Calculated properties

Formula  Case  Theory  Remark  Result
amorphous In-Ga-Zn oxide (In:Ga:Zn = 2:3:1)  O atom (bonded to 2 In, 1 Ga and 1 Zn; to 1 In, 1 Ga and 1 Zn without the defect; 3.53 Å from the defect) at interstitial H (charge -1; as a hydroxyl; nearest metals Zn at 2.4 Å, Ga at 2.6 Å, In at 2.7 Å, In at 2.8 Å and Ga at 3.0 Å)  LAK on r2SCAN geometries  such values missed their lab check; a learned potential made the glass; it may ionize in a larger cell; metals trap two of the electrons, and in HSE06 such forms are almost never as stable as charge +1; the sign means little, as η is near 1  NQCC C_Q for ¹⁷O 1.81 MHz
amorphous In-Zn oxide (In:Zn = 1:2)  Zn atom (bonded to 4 O; 3.90 Å from the defect) at an O vacancy with two H 4.3 Å away (charge 0; as two H on metals; the missing O was bonded to 4 In; the metals nearest to the vacant site are In at 2.2 Å, In at 2.7 Å, In at 2.7 Å, In at 2.9 Å and Zn at 3.0 Å)  r2SCAN  not checked against measurements; a learned potential made the glass; includes a lasting rearrangement of the glass; with the core hole its sign may differ  initial-state Zn 1s core-level binding energy shift relative to the Zn average in the defect-free film 0.11 eV; Zn 1s BE shift (initial state only, same atom, defective minus pristine) 0.00 eV